- ordered Cu2GeTe0.5S0.5Se2 (Cm, No. 8), -3% (010) biaxial strain: r2SCAN strain-induced change in total energy 16.11 meV/atom, mean in-plane normal stress in the tension-positive convention -3.845 GPa
- BaCr2O5 (Pmmn), +4.5% uniaxial strain along [001], other dimensions held: MACE-MPA-0 (machine-learned potential) (remark: doubtful: this method may have relaxed the cell to another structure than the given one) strain-induced change in total energy 7.016 meV/atom, σ (uniaxial, tension positive) 3.065 GPa
- BaEu2Cu6Al3 (C2/m), +3.6% biaxial strain in the (010) plane: PET-OMat-S (machine-learned potential) strain-induced change in total energy 16.07 meV/atom, mean in-plane normal stress in the tension-positive convention 3.089 GPa
- Ti2Cu3 intermetallic (I4/mmm, No. 139), +2.25% [001]/[100] shear strain: PET-OMat-S (machine-learned potential) strain-induced change in total energy 1.632 meV/atom, τ_shear 1.667 GPa
- Cs2KYBr6 (Fm-3m), +3.6% biaxial strain in the (001) plane, other dimensions held: r2SCAN strain-induced change in total energy 11.25 meV/atom, mean in-plane normal stress in the tension-positive convention 1.150 GPa
- tetragonal CaTiO3 (I4/mcm), +0.75% uniaxial strain along [110]: SOGGA11 strain-induced change in total energy 0.334 meV/atom, σ (uniaxial, tension positive) 1.816 GPa
- Co5In2Ni intermetallic (R3m, No. 160), -1% (10-10) biaxial strain: PET-OMat-S (machine-learned potential) strain-induced change in total energy 1.435 meV/atom, mean in-plane normal stress in the tension-positive convention -1.643 GPa
- ordered Hg0.4Zn0.6Te (I-4m2, No. 119), biaxially strained by +3% in the (001) plane, cell otherwise fixed: rev-vdW-DF2 strain-induced change in total energy 14.59 meV/atom, mean in-plane normal stress in the tension-positive convention 2.341 GPa
- Ti2ZnN MAX phase, +1.12% [0001]/[11-20] shear strain: SevenNet-0 (machine-learned potential) strain-induced change in total energy 0.274 meV/atom, τ_shear 0.599 GPa
- ordered PbS0.2Te0.4Se0.4 (Imm2, No. 44), under uniaxial strain of +0.5% in the [010] direction: PBEsol strain-induced change in total energy 0.272 meV/atom, σ (uniaxial, tension positive) 0.609 GPa
- Co2Al5 intermetallic (P6_3/mmc, No. 194), +1.6% (11-20) biaxial strain: SevenNet-0 (machine-learned potential) strain-induced change in total energy 2.857 meV/atom, mean in-plane normal stress in the tension-positive convention 2.057 GPa
- V2CAs2 (R-3m, No. 166), +0.75% (0001) biaxial strain: r²SCAN+D3(BJ) strain-induced change in total energy 1.448 meV/atom, mean in-plane normal stress in the tension-positive convention 2.195 GPa